First-principles data

LAK on r²SCAN geometries run on amorphous InGaZnO4 of low density (5.24 g/cm³), O atom (bonded to 2 In and 1 Ga; 3.68 Å from the defect) at an O vacancy holding one H (charge -1; as H on metal; the missing O was bonded to 2 In and 2 Zn; nearest metals In at 1.5 Å, In at 2.1 Å, Zn at 2.5 Å, Zn at 2.6 Å and Ga at 3.9 Å) (remark: such values missed their lab check; a learned potential made the glass; metals trap two of the electrons, and in HSE06 such forms are almost never as stable as charge +1) finished: C_Q(¹⁷O) = 4.13 MHz